First-principles data

r2SCAN run on Li8Cu3AlSi4 (P-43m) finished: formation energy per atom = -0.29 eV per atom